DFT results

When the neutral V_O defect (3-fold site) in SrTa2Nb2O6 (space group P4/mmm, no. 123) (pure-element reservoirs, 33-atom supercell) is calculated with r2SCAN, the defect formation energy is 6.4 eV.